FeNi2Au in R-3m
functional: optPBE-vdW
volume per atom: 13.4 Å^3/atom

Mo3WO12 in Cm
functional: GW (G0W0@HSE06)
calculated lowest direct bandgap: 3.510 eV